{"compound": "Ba2CuZrS5", "space_group": "Cmc21", "method": "r2SCAN+rVV10", "formation energy [eV/atom]": -1.8}
{"compound": "Ni15RhGe4", "space_group": "P4/mmm", "method": "r2SCAN", "formation energy [eV/atom]": -0.2}
{"compound": "Sr₂Pd₄InSb₃", "space_group": "P4̄m2", "method": "r2SCAN", "formation energy [eV/atom]": -0.8}
{"compound": "Ni₂Cu₂Ga", "space_group": "C2/m", "method": "r2SCAN", "formation energy [eV/atom]": -0.1}